Simulation summary

Calculations on In2Al3AsSb4 (R3m) with DFT-PBEsol yield a ΔEf of -0.13 eV atom⁻¹.
With vdW-DF, we obtain for CaTiSeO6 (P-31m) (remark: doubtful: it includes the strain energy of another functional's geometry) a relative energy E_rel (reference: P312 ordering) of 132.1 meV atom⁻¹.
Calculations on CoFe2Se4 (C2/m) with PET-OMat-S (machine-learned potential) yield a V/N of 16.3 Å³ per atom.
With PET-OMat-S (machine-learned potential), we obtain for Ti4FeAl5 (P4/mmm) a ΔEf of -0.39 eV atom⁻¹.
Calculations on MgZrZn (P4/nmm) (+1.5% shear strain between [100] and [001]) with DFT (r2SCAN) yield an average nearest-neighbor distance ⟨dNN⟩ of 2.844 Å, a min. Mg–1NN distance of 2.797 Å and a longest Mg–neighbour distance in the first coordination sphere of 3.195 Å.
With SevenNet-l3i5+D3(BJ) (machine-learned potential), we obtain for Sr2AgO2I (R-3m) a bulk modulus of 52 GPa.
With vdW-DF-cx, we obtain for BaHfPd2Sb2 (P-3m1) a DOS near EF (about ±0.2 eV) of 0.360 states/eV per atom.
Calculations on Sr2Cu3O5 (Immm) (-1.5% biaxial strain in the (001) plane) with DFT-PBEsol yield a V/N of 12.0 Å³ per atom.